First-principles data

| formula | theory | remark | static dielectric constant |
|---|---|---|---|
| amorphous Si67Zr17Al9Mg7 oxynitride with 28% N | r²SCAN | a learned potential made the glass | 8.16 |